[a collision-limit estimate on r2SCAN-D4//PBE0-D3(BJ)] gas-phase reaction GeMe(OH)3 → Ge(OH)3 + Me (remark: not checked against measurements): log10 of the upper limit to the high-pressure-limit rate constant (s⁻¹) at 200 °C = -15.7, log10 of the upper limit to the high-pressure-limit rate constant (s⁻¹) at 300 °C = -9.7, log10 of the upper limit to the high-pressure-limit rate constant (s⁻¹) at 400 °C = -5.5
[a collision-limit estimate on CCSD(T)//PBE0-D3(BJ)] gas-phase reaction WCl5(OMe2) → WCl5 + Me2O (remark: not checked against measurements; spin-orbit coupling is treated only roughly): log10 of the upper limit to the high-pressure-limit rate constant (s⁻¹) at 200 °C = 9.2, log10 of the upper limit to the high-pressure-limit rate constant (s⁻¹) at 300 °C = 10.7, log10 of the upper limit to the high-pressure-limit rate constant (s⁻¹) at 400 °C = 11.7
[a collision-limit estimate on ωB97M-V//PBE0-D3(BJ)] gas-phase reaction Zr(CH2SiMe3)(NMe2)3 → Zr(NMe2)3 + CH2SiMe3 (remark: not checked against measurements): log10 of the upper limit to the high-pressure-limit rate constant (s⁻¹) at 200 °C = -15.6, log10 of the upper limit to the high-pressure-limit rate constant (s⁻¹) at 300 °C = -9.3, log10 of the upper limit to the high-pressure-limit rate constant (s⁻¹) at 400 °C = -4.9
[a collision-limit estimate on ωB97M(2)//PBE0-D3(BJ)] the gas-phase reaction AlF3(NCMe) → AlF3 + MeCN, NCMe: acetonitrile (remark: not checked against measurements): log10 of the upper limit to the high-pressure-limit rate constant (s⁻¹) at 200 °C = 3.1, log10 of the upper limit to the high-pressure-limit rate constant (s⁻¹) at 300 °C = 5.5, log10 of the upper limit to the high-pressure-limit rate constant (s⁻¹) at 400 °C = 7.3
[a collision-limit estimate on ωB97M(2)//PBE0-D3(BJ)] gas-phase reaction Zr(nPr)(OMe)3 → Zr(OMe)3 + nPr (remark: not checked against measurements): log10 of the upper limit to the high-pressure-limit rate constant (s⁻¹) at 200 °C = -10.5, log10 of the upper limit to the high-pressure-limit rate constant (s⁻¹) at 300 °C = -5.1, log10 of the upper limit to the high-pressure-limit rate constant (s⁻¹) at 400 °C = -1.3
[a collision-limit estimate on ωB97M-V//PBE0-D3(BJ)] the gas-phase reaction GeEt2 → GeEt + Et (remark: not checked against measurements): log10 of the upper limit to the high-pressure-limit rate constant (s⁻¹) at 200 °C = -8.3, log10 of the upper limit to the high-pressure-limit rate constant (s⁻¹) at 300 °C = -3.4, log10 of the upper limit to the high-pressure-limit rate constant (s⁻¹) at 400 °C = 0.1
[a collision-limit estimate on r2SCAN-D4//PBE0-D3(BJ)] gas-phase reaction [GaH3]2 → 2 GaH3 (remark: not checked against measurements): log10 of the upper limit to the high-pressure-limit rate constant (s⁻¹) at 200 °C = 3.7, log10 of the upper limit to the high-pressure-limit rate constant (s⁻¹) at 300 °C = 5.9, log10 of the upper limit to the high-pressure-limit rate constant (s⁻¹) at 400 °C = 7.5
[a collision-limit estimate on PBE0-D3(BJ)] gas-phase reaction SnF2(OH)2 → SnF(OH)2 + F (remark: not checked against measurements): log10 of the upper limit to the high-pressure-limit rate constant (s⁻¹) at 200 °C = -31.9, log10 of the upper limit to the high-pressure-limit rate constant (s⁻¹) at 300 °C = -23.4, log10 of the upper limit to the high-pressure-limit rate constant (s⁻¹) at 400 °C = -17.4
[a collision-limit estimate on ωB97M(2)//PBE0-D3(BJ)] gas-phase reaction SiCl3(Me-amd) → SiCl3 + Me-amd, Me-amd: N,N'-dimethylacetamidinato (remark: not checked against measurements): log10 of the upper limit to the high-pressure-limit rate constant (s⁻¹) at 200 °C = -27.5, log10 of the upper limit to the high-pressure-limit rate constant (s⁻¹) at 300 °C = -19.1, log10 of the upper limit to the high-pressure-limit rate constant (s⁻¹) at 400 °C = -13.3
[a collision-limit estimate on ωB97M-V//PBE0-D3(BJ)] gas-phase reaction TaF4(OEt) → TaF3(OEt) + F (remark: not checked against measurements): log10 of the upper limit to the high-pressure-limit rate constant (s⁻¹) at 200 °C = -46.9, log10 of the upper limit to the high-pressure-limit rate constant (s⁻¹) at 300 °C = -35.7, log10 of the upper limit to the high-pressure-limit rate constant (s⁻¹) at 400 °C = -27.8
[a collision-limit estimate on ωB97M-V//PBE0-D3(BJ)] gas-phase reaction YCl2I → YCl2 + I (remark: not checked against measurements): log10 of the upper limit to the high-pressure-limit rate constant (s⁻¹) at 200 °C = -24.0, log10 of the upper limit to the high-pressure-limit rate constant (s⁻¹) at 300 °C = -17.0, log10 of the upper limit to the high-pressure-limit rate constant (s⁻¹) at 400 °C = -12.0
[a collision-limit estimate on ωB97M-V//PBE0-D3(BJ)] the gas-phase reaction InMe2(tBu) → InMe2 + tBu (remark: not checked against measurements): log10 of the upper limit to the high-pressure-limit rate constant (s⁻¹) at 200 °C = -4.8, log10 of the upper limit to the high-pressure-limit rate constant (s⁻¹) at 300 °C = -0.7, log10 of the upper limit to the high-pressure-limit rate constant (s⁻¹) at 400 °C = 2.3
[a collision-limit estimate on CCSD(T)//PBE0-D3(BJ)] gas-phase reaction In(SiCl3)Cl2 → InCl2 + SiCl3 (remark: not checked against measurements): log10 of the upper limit to the high-pressure-limit rate constant (s⁻¹) at 200 °C = -8.5, log10 of the upper limit to the high-pressure-limit rate constant (s⁻¹) at 300 °C = -3.7, log10 of the upper limit to the high-pressure-limit rate constant (s⁻¹) at 400 °C = -0.3
[a collision-limit estimate on ωB97M-V//PBE0-D3(BJ)] gas-phase reaction HfCp2(NH2)2 → HfCp2(NH2) + NH2 (remark: not checked against measurements): log10 of the upper limit to the high-pressure-limit rate constant (s⁻¹) at 200 °C = -22.0, log10 of the upper limit to the high-pressure-limit rate constant (s⁻¹) at 300 °C = -15.1, log10 of the upper limit to the high-pressure-limit rate constant (s⁻¹) at 400 °C = -10.2
[a collision-limit estimate on PBE0-D3(BJ)] gas-phase reaction MoF4Cl → MoF3Cl + F (remark: not checked against measurements): log10 of the upper limit to the high-pressure-limit rate constant (s⁻¹) at 200 °C = -23.0, log10 of the upper limit to the high-pressure-limit rate constant (s⁻¹) at 300 °C = -16.0, log10 of the upper limit to the high-pressure-limit rate constant (s⁻¹) at 400 °C = -11.0
[a collision-limit estimate on CCSD(T)//PBE0-D3(BJ)] the gas-phase reaction Cu(nacnac)(N2) → Cu(nacnac) + N2, nacnac: N,N'-dimethyl-2,4-pentanediiminato (remark: not checked against measurements): log10 of the upper limit to the high-pressure-limit rate constant (s⁻¹) at 200 °C = 12.0, log10 of the upper limit to the high-pressure-limit rate constant (s⁻¹) at 300 °C = 12.9